SnSSe, sheet, +0.75% uniaxial strain in its plane, at right angles to a shortest lattice vector by PBEsol+D3(BJ) (remark: doubtful) → valence band maximum below the vacuum level 6.4 eV
GaIn3Se3S, free-standing 2D crystal, -1.5% in-plane biaxial strain by r²SCAN (remark: doubtful) → valence band maximum below the vacuum level 6.3 eV
PbCl2, free-standing 2D crystal by PBEsol → valence band maximum below the vacuum level 7.2 eV
SnMgO2, sheet, +1.5% uniaxial strain along a shortest lattice vector by PBE+D3 (remark: doubtful) → valence band maximum below the vacuum level 3.5 eV
GaIn3Se4, free-standing 2D crystal, uniaxial strain of +4.8% in the sheet plane, transverse to the shortest primitive vector, no Poisson relaxation by PBE → valence band maximum below the vacuum level 5.8 eV
WSeTe, sheet, -1.2% biaxial strain in its plane by r2SCAN+rVV10 → valence band maximum below the vacuum level 4.9 eV
MoTe2, sheet by LDA → valence band maximum below the vacuum level 5.2 eV
WSSe, free-standing 2D crystal by r²SCAN (remark: doubtful) → valence band maximum below the vacuum level 5.3 eV